Computed values

compound; space group; case; theory; remark; result
Mn3Fe4HgO12; C2/m; -; r2SCAN; -; max. atomic spin moment ms 3.980 μB
Mg8S5Se2Te; P3m1; -; PBEsol; -; harmonic average of the effective mass of holes over crystal directions 0.444 m0
HgCdSSe; Cm; -; SevenNet-l3i5 (machine-learned potential); without LO-TO splitting; highest Γ-point phonon frequency 250 1/cm
BaLiBi; P63/mmc; +3.6% shear strain between [0001] and [1-100]; GW (G0W0 from HSE06); -; computed E_gap 1.3 eV